film of XeIF7(001) on strontium oxide (100) by r2SCAN+rVV10 with HSE06 band edges → VBO (XeIF7 − SrO) -2.87 eV, CBO (XeIF7 − SrO) -2.95 eV
film of silicon(111) on yttrium oxyfluoride (0001) by r2SCAN+rVV10 with HSE06 band edges → VBO (Si − YOF) 2.04 eV, CBO (Si − YOF) -3.50 eV
film of cubic cadmium selenide (110) on titanium dioxide (110) (P42/mnm) by r2SCAN+rVV10 with HSE06 band edges → VBO (CdSe − TiO2) 2.35 eV, CBO (CdSe − TiO2) 0.368 eV
film of sodium fluoride (100) on 4H silicon carbide (10-10) by r2SCAN+rVV10 with HSE06 band edges → VBO (NaF − SiC) -4.11 eV, CBO (NaF − SiC) 1.58 eV